Calculated properties

At the DFT-HSE06 level, a Si dangling bond (backed by one Ge, one O and one Si) with Sb in place of the Si near the interface of HfO2/SiO2 on Si0.5Ge0.5(001) strained to Si (0.6 Å into the Si0.5Ge0.5 from interface 1, the upper (001) face of Si0.5Ge0.5 against SiO2) (remark: one site in one model; one charge is only metastable; this method missed its lab check) shows a transition level above valence band of Si0.5Ge0.5 (0/-1) of 1.08 eV, a transition level above valence band of Si0.5Ge0.5 (0/-2) of 1.01 eV and a transition level above valence band of Si0.5Ge0.5 (-1/-2) of 0.93 eV.
At the TASK level, interstitial O near the interface of SiO2 on Si0.5Ge0.5(001) strained to Si (0.8 Å into the Si0.5Ge0.5 from interface 2, bonded to 2 Si at charge 0, bonded to 2 Si at charge -2) (remark: one site in one model; one charge is only metastable; its rebonding leaves an atom further out short of a bond; its depth differs with its charge; the same calculation in HSE06 missed its lab check) shows a transition level above valence band of Si0.5Ge0.5 (-1/-2) of 0.74 eV.